DFT results

GGA-PBEsol gives Li2Sn2C3 (R3m) an electronic DOS in a window of about ±0.2 eV centered on the Fermi energy of 0.325 states/eV per atom. MACE-MPA-0 (machine-learned potential) gives rock-salt lithium chloride (Fm-3m, No. 225) ((110) biaxial strain, ε = +4.5%) a strain-induced change in total energy of 15.96 meV per atom and a mean in-plane stress σ∥ (positive = tensile) of 2.978 GPa. GGA-PBE gives γ-tellurium(IV) oxide (biaxially strained by +1.5% in the (001) plane, cell otherwise fixed) a mean nearest-neighbor separation of 1.898 Å, a shortest O–neighbor distance in the first coordination shell of 1.881 Å and a longest O–neighbour distance in the first coordination sphere of 2.107 Å. When unstrained Cu2MnSn (L21, Fm-3m) is measured, the saturation moment per atom is 1.03 μB (spontaneous magnetisation at 4.2 or 5 K). SCAN gives Cu2MnSn (Cmcm, No. 63) ((100) biaxial strain, ε = -1.5%) a magnetic moment per atom of 1.00 μ_B/atom.